Computed values

With PBE+D3, we obtain for rhombohedral Na2Sr6BiSbO12 [R-3, no. 148] (remark: doubtful: it includes the strain energy of another functional's geometry) an E_form of -2.47 eV/atom.
With optB88-vdW, we obtain for TiSiN2O [Cc] (remark: doubtful: it includes the strain energy of another functional's geometry) an E_form of -1.96 eV/atom.
With PET-OMat-S (machine-learned potential), we obtain for LiZrS2 [R3m] an E_form of -1.53 eV/atom.
Calculations on monoclinic In2GaAlP4 [Cm, no. 8] with GGA-PBE yield an E_form of -0.35 eV/atom.
With PBE+D3(BJ), we obtain for CdHgTe2 [R3m] (remark: doubtful: it includes the strain energy of another functional's geometry) an E_form of -0.20 eV/atom.
With MACE-MPA-0 (machine-learned potential), we obtain for WGeSi [Cmcm] an E_form of -0.13 eV/atom.
Calculations on trigonal TaMo3N4 [P-3m1, no. 164] with MACE-MPA-0 (machine-learned potential) yield an E_form of -0.54 eV/atom.
Calculations on ZrPdSi4 [Amm2] with r²SCAN (remark: doubtful: it includes the strain energy of another functional's geometry) yield an E_form of -0.17 eV/atom.